DFT results

ScMgRbO$_3$ [#63]; HSE; calculated E$_g$ 5.77 eV
C15H11NO [P-1]; r2SCAN+rVV10; effective mass of electrons at an angle of 24° to the normal of the (100) plane 2.9 m0; electron mass 6° off the [1−10] direction 4.1 m0
ordered Mg$_{0.2}$Zn$_{0.8}$Se [#156]; r²SCAN; r2SCAN gap without SOC 1.99 eV
Ti$_{11}$Ba$_4$O$_{26}$ [#1]; r²SCAN; effective mass of electrons 11.00 m0
C$_6$H$_{10}$Br$_2$HgN$_2$S$_4$ [#2]; r2SCAN+rVV10; mean Bader effective charge Q$_B$ of N -1.29 e; mean Bader effective charge Q$_B$ of H 0.16 e; mean Bader effective charge Q$_B$ of Hg 0.61 e; mean Bader effective charge Q$_B$ of C 0.15 e; mean Bader effective charge Q$_B$ of S 0.15 e; mean Bader effective charge Q$_B$ of Br -0.57 e
Sn$_5$InTe$_6$ [#12]; r2SCAN+rVV10; ΔH$_f$ -0.29 eV atom⁻¹
CrSr$_2$BaO$_5$ [#140]; r2SCAN+U; rigidity modulus 51.9 GPa; elastic modulus (E) 130 GPa; Poisson's ratio (μ) 0.25; volumetric mass density 5.30 g/cm³; hydrostatic bulk modulus 86.6 GPa; Ranganathan–Ostoja-Starzewski anisotropy index 0.14
CrAs$_2$ [#58]; r²SCAN; ΔH$_f$ -0.28 eV atom⁻¹
C$_{11}$H$_{18}$N$_8$O$_3$ [#31]; r²SCAN; r2SCAN gap without SOC 3.86 eV
CaFe2(P2O7)2 [P-1]; r2SCAN+U; d ln μ/d ln V of the magnetic moment μ 0.00; hydrostatic bulk modulus 70.7 GPa
Ti4Fe3Ni [Pmmm]; r²SCAN; elastic stiffness C44 90.9 GPa; elastic stiffness C55 70.4 GPa; elastic stiffness C66 68.8 GPa
SnMn$_5$ [#65]; r²SCAN; DOS(E$_F$) 0.48 per eV per atom
Sn$_2$Au$_9$Ba$_3$ [#71]; r²SCAN; 5p orbital population per Sn atom (occupied states) 2.9; tin 5p band centre (filled states only, Fermi level at zero) -3.35 eV
HgRa$_2$F$_8$ [#71]; r²SCAN; plasma frequency ω$_p$ 0.93 eV; rms Fermi velocity ⟨v_F²⟩^(1/2) 0.82 ×10⁵ m/s; interconnect figure of merit ρλ 71.9 ×10⁻¹⁶ Ω m²; ħω_p,min 0.12 eV; largest principal plasma frequency 1.59 eV; resistivity × MFP along the best axis 28.4 ×10⁻¹⁶ Ω m²
KFe2Br8 [C2/m]; r2SCAN+U+rVV10; ΔH$_f$ -0.74 eV atom⁻¹
PdHf$_5$Sb$_3$ [#193]; r²SCAN; average interband ε₂ between 800 and 2500 nm 42
Sn$_5$Ni$_5$Ta$_4$ [#82]; r²SCAN; electron effective mass in the ab plane 0.67 m0; electron mass parallel to the c-axis 0.79 m0
AlMn$_4$Ta [#216]; r²SCAN; electric field gradient (EFG) V$_{zz}$ at tantalum nuclei -3.69 ×10²¹ V/m²; electric field gradient asymmetry η at the tantalum nucleus 0.00; absolute value of the nuclear quadrupole coupling constant of tantalum 283 MHz; highest nuclear quadrupole resonance frequency of tantalum 60.6 MHz; electric field gradient (EFG) V$_{zz}$ at manganese nuclei -3.00 ×10²¹ V/m²; electric field gradient asymmetry η at the manganese nucleus 0.84
BiSn$_6$Ba$_2$ [#164]; r²SCAN; distance between nearest tin atoms 3.08 Å; shortest Sn–Bi bond length 3.26 Å; shortest Ba–Sn bond length 3.70 Å
CuBa$_2$O$_2$F$_2$ [#139]; r2SCAN+U; net spin moment 0.00 μB per atom
ZnCu$_2$RhBa$_4$ [#187]; r2SCAN+rVV10; net spin moment 0.00 μB per atom
WMoCr2 [P4/mmm]; r²SCAN; plasma frequency ω$_p$ 5.77 eV; rms Fermi velocity ⟨v_F²⟩^(1/2) 6.20 ×10⁵ m/s; interconnect figure of merit ρλ 9.67 ×10⁻¹⁶ Ω m²; ħω_p,min 5.63 eV; largest principal plasma frequency 5.85 eV; resistivity × MFP along the best axis 9.52 ×10⁻¹⁶ Ω m²
BiLa$_4$Te$_3$ [#166]; r2SCAN+rVV10; electric field gradient (EFG) V$_{zz}$ at bismuth nuclei 3.07 ×10²¹ V/m²; electric field gradient asymmetry η at the bismuth nucleus 0.00; absolute value of the nuclear quadrupole coupling constant of bismuth 31.4 MHz; highest nuclear quadrupole resonance frequency of bismuth 5.23 MHz
Sr6(BP4O16)(PO4) [I-4c2]; r²SCAN; electric field gradient (EFG) V$_{zz}$ at boron nuclei -0.017 ×10²¹ V/m²; electric field gradient asymmetry η at the boron nucleus 0.00; absolute value of the nuclear quadrupole coupling constant of boron 0.017 MHz; highest nuclear quadrupole resonance frequency of boron 0.008 MHz